DFT results

Formula; Symmetry; System; Functional; Remark; Result
half-Heusler VRuSb; F-43m; -; r2SCAN meta-GGA; -; "frequency-pressure slope of the highest phonon mode 2.6 cm-1/GPa; −∂ln ν/∂ln V for the topmost phonon mode 1.92; minimum mode Grüneisen parameter for frequencies at or above 50 cm-1 1.92; incompressibility 176 GPa"
Gd11Y5O24; C2, monoclinic; -; r2SCAN and HSE06; -; "maximum thickness-shear electromechanical coupling coefficient k² 0.0 %; maximum e_31,f 0.01 C/m2; max. energy harvesting FoM 0 GPa"
TbMoO4Cl; C2/m, monoclinic; 300 K; r2SCAN meta-GGA; -; "50% thermal conductivity accumulation frequency at 100 nm grain size 50 cm-1; 90% thermal conductivity accumulation frequency at 100 nm grain size 223 cm-1"
tetragonal lithium iodate; -; -; r2SCAN meta-GGA; -; "mean onsite force constant of the lithium atoms 72 N/m; mean onsite force constant of the iodine atoms 650 N/m; mean onsite force constant of the oxygen atoms 229 N/m"
Y3CuGeS7; P63, hexagonal; -; r2SCAN meta-GGA; -; "one-dimensional √⟨u²⟩ for Y at 0 K 4.1 pm; one-dimensional √⟨u²⟩ for Y at 300 K 9.1 pm"
Sn7GeO16; Immm, orthorhombic; -; r2SCAN meta-GGA; -; "electron Fröhlich coupling constant 1.04; electron polaron binding energy 76 meV; polaron effective mass m*_p (electron) 0.27 m0; α_h 2.73; hole-polaron binding energy E_b 205 meV; hole-polaron mass m_pol 2.7 m0"
V4Al23; P63/mmc, hexagonal; -; r2SCAN meta-GGA; -; "single-axis rms displacement u_rms (V, 0 K) 0.038 Å; single-axis rms displacement u_rms (Al, 0 K) 0.053 Å"
Sc2Si3; Fdd2, orthorhombic; -; r2SCAN meta-GGA; -; "phonon contribution to the Helmholtz free energy (T = 50 K) 45 meV per atom; phonon contribution to the Helmholtz free energy (T = 100 K) 44 meV per atom; phonon contribution to the Helmholtz free energy (T = 200 K) 33 meV per atom; phonon contribution to the Helmholtz free energy (T = 298 K) 13 meV per atom; phonon contribution to the Helmholtz free energy (T = 600 K) -90 meV per atom; phonon contribution to the Helmholtz free energy (T = 1000 K) -284 meV per atom"
Gd2HfO5; Cmcm; at 600 K; r2SCAN meta-GGA; -; "lattice thermal conductivity 4.5 W/m·K; lattice thermal conductivity κ_pure of isotopically pure material 4.5 W/m·K; lattice thermal conductivity at a grain size of 100 nm 3.4 W/m·K; lattice thermal diffusivity (D_lat) 1.8 mm²/s; volumetric specific heat at constant volume 2.43 MJ/(m³ K); heat-capacity-weighted anharmonic linewidth-to-frequency ratio in percent 4.3"
ZnZrNb2O8; P2, monoclinic; hole carriers; r2SCAN+SOC; -; "absolute Seebeck coefficient S(T = 900 K) at doping level N = 1e+18 cm⁻³ 834 μV/K; absolute Seebeck coefficient S(T = 900 K) at doping level N = 1e+19 cm⁻³ 635 μV/K; absolute Seebeck coefficient S(T = 900 K) at doping level N = 1e+20 cm⁻³ 437 μV/K; absolute Seebeck coefficient S(T = 900 K) at doping level N = 1e+21 cm⁻³ 240 μV/K"
SnSiP3; Pnma; -; r2SCAN+SOC; The undoped crystal's own electrons and holes change the coefficient by 10 μV/K or more up to 10²¹ per cm³ at 300 K, up to 10²¹ at 600 K and up to 10²¹ at 900 K, and the second set's often at heavier doping and lower temperature too. Those values, of which some even have their sign reversed, hang on the overlap, and on giving electrons and holes the same relaxation time. r2SCAN can close a real gap. HSE06 gives these bands no gap; "S_undoped(300 K) -1 μV/K; S_undoped(600 K) -2 μV/K; S_undoped(900 K) -4 μV/K"
columbite-type magnesium metavanadate; -; -; r2SCAN meta-GGA; -; "rms vibrational amplitude of Mg in the a direction at 298 K 0.080 Å; rms displacement u_rms of Mg along [010] at T = 298 K 0.087 Å; u_rms of Mg along c at 298 K 0.074 Å; rms vibrational amplitude of V in the a direction at 298 K 0.065 Å; rms displacement u_rms of V along [010] at T = 298 K 0.064 Å; u_rms of V along c at 298 K 0.063 Å"
BaSr3Ti4O12; P4/mmm, tetragonal; -; r2SCAN meta-GGA; has imaginary modes; "frequency of the most unstable phonon mode -133 cm-1; largest phonon frequency in the Brillouin zone 828 cm-1; zone-center wavenumber ν_LO of the highest longitudinal mode 779 cm-1"
Li2B2O4(OH)4; P21/c; at 300 K; r2SCAN+rVV10; -; "50% thermal conductivity accumulation frequency at 100 nm grain size 77 cm-1; 90% thermal conductivity accumulation frequency at 100 nm grain size 153 cm-1"
Ag2CdSiTeS3; Cm; at 300 K; r2SCAN meta-GGA; -; "percentage ratio of third-order to harmonic forces under classical thermal sampling 22; percentage contribution of four-phonon processes to the scattering of heat-carrying phonons 31; percentage of lattice thermal conductivity from wave-like tunnelling 18"
BaZn2Si2; I4/mmm, tetragonal; -; r2SCAN meta-GGA; -; "plasma frequency 3.9 eV; rms Fermi velocity 0.86 ×10⁶ m/s; DOS at E_F summed over both spin channels 0.16 per eV per atom; electron–phonon mass-enhancement parameter λ 0.31; transport electron-phonon coupling constant 0.33; λ_tr-weighted median phonon energy 16 meV"